{"formula": "ReH6Cl12", "sg": "P-1", "xc": "r²SCAN+rVV10 shifted to the HSE06 gap", "static index of refraction (electronic only)": 2.25, "optical dielectric constant": 5.07, "n at 589 nm": 2.29, "static electronic birefringence": 0.513, "birefringence (λ = 589 nm)": 0.388, "absorption threshold for vertical transitions at α = 1 μm⁻¹ [eV]": 1.09}